DFT results

With r2SCAN+U, we obtain for Ba2Nd2Fe4O11 in Cmmm an enthalpy of formation of -2.6 eV per atom. With r2SCAN, we obtain for Ta2AlB6 in P6/mmm a magnetic moment per atom of 0.0 μB/atom. With r2SCAN+rVV10, we obtain for YThN2 in R-3m a calculated band gap Eg of 0.0 eV. With r2SCAN, we obtain for the (101) surface of BaSiS3 in Pnma a surface energy γ of 0.4 J/m^2.